DFT results

Fe2MnNi (space group I4/mmm), (100) face, 6.9 Å film
functional: HISS
net magnetic moment: 2.75 μB/atom

double perovskite Ca2FeO6Os (space group P21/c), (010) face, 5.5 Å film
functional: HSE
remark: doubtful
net magnetic moment: 0.20 μB/atom

orthorhombic CaVO3 (space group Pnma), (100) surface, 8.0 Å film
functional: HISS
net magnetic moment: 0.20 μB/atom

MnSb2Zr5 (space group I4/mcm), (100) face, 11.0 Å film
functional: r²SCAN
net magnetic moment: 0.18 μB/atom

NbO4Ti (space group Pmma), (100) face, 7.8 Å film
functional: GGA-PBEsol
net magnetic moment: 0.17 μB/atom

ClOPu (space group P4/nmm), (100) face, 7.9 Å film
functional: HISS
net magnetic moment: 1.67 μB/atom

FeIr4Zn, (110) slab, about 8 Å thick, with Co for the outermost Fe
functional: DFT-LDA
net magnetic moment: 0.26 μB/atom

CoNi3 (space group Imm2), (100) face, 7.3 Å film
functional: DFT-LDA
net magnetic moment: 0.96 μB/atom

IrK2O4 (space group C2/m)
functional: GGA-PBEsol
net magnetic moment: 0.14 μB/atom

Ti4Ir2Co (space group R-3m), (0001) surface, 13.8 Å film
functional: vdW-DF2
net magnetic moment: 0.11 μB/atom

CuNi4Pt5 (space group P4/mmm), (110) face, 7.6 Å film
functional: GGA-PBEsol
net magnetic moment: 0.40 μB/atom

Fe2Ir2O7 (space group Fd-3m)
functional: GGA-PBEsol
remark: not the ground state
net magnetic moment: 0.67 μB/atom

Cu2PdCo4Ni (space group P4/mmm)
functional: v2-sregTM
net magnetic moment: 1.00 μB/atom

FeRh5Ga4 (space group P4/mmm), (110) surface, 6.3 Å film
functional: AM05
net magnetic moment: 0.41 μB/atom

BaNi2O8Sr3 (space group Amm2)
functional: GGA-PBEsol
net magnetic moment: 0.09 μB/atom

CoIr8 (space group I4/mmm), (100) face, 16.1 Å film
functional: r²SCAN
net magnetic moment: 0.26 μB/atom

BaBi2NiO12SrTe2 (space group R3)
functional: r²SCAN
net magnetic moment: 0.11 μB/atom

CoNi4 (space group I4/m), (110) face, 11.6 Å film
functional: TM
net magnetic moment: 0.91 μB/atom

Nb3VSe8 (space group Imm2)
functional: r2SCAN+D3(BJ)
net magnetic moment: 0.31 μB/atom

Ga6Mn5 (space group Immm)
functional: r2SCAN+rVV10
net magnetic moment: 1.46 μB/atom

RuFeIr4 (space group Pmmm)
functional: HSE
net magnetic moment: 0.46 μB/atom

Fe6Ge4Mg, (0001) slab, about 13 Å thick (on the ordered crystal's own axes), with Si for the outermost Ge
functional: GGA-PBEsol
net magnetic moment: 0.88 μB/atom

FeCo8Ni3 (space group P-31m), (10-10) surface, 11.1 Å film
functional: r²SCAN
net magnetic moment: 1.67 μB/atom

Hf2S8SnV (space group P2/m), two-dimensional structure, 1 layer
functional: vdW-DF-C09
net magnetic moment: 0.08 μB/atom

PPtTm (space group P-6m2)
functional: DFT-LDA
net magnetic moment: 0.47 μB/atom

Au2Ho (space group I4/mmm)
functional: GGA-PBEsol
net magnetic moment: 1.24 μB/atom

Al4Ir2Mn, (0001) slab, about 13 Å thick (on the ordered crystal's own axes), with Sn for the outermost Al
functional: r2SCAN+SOC
net magnetic moment: 0.48 μB/atom

Pt3Ni (space group R-3m)
functional: r²SCAN
net magnetic moment: 0.43 μB/atom

CuC4N2H4Cl2 (space group C2/m), sheet, 1 layer
functional: rVV10
net magnetic moment: 0.08 μB/atom

BiCoCuIn (space group Pmc21), (010) face, 5.5 Å film
functional: vdW-DF2
net magnetic moment: 0.16 μB/atom

Co3Si, (100) film, about 8 Å thick, with Rh for the outermost Co
functional: HSE
net magnetic moment: 0.65 μB/atom

Fe2PtPdNi2 (space group P4/mmm), (110) surface, 3.7 Å film
functional: HSE
net magnetic moment: 1.56 μB/atom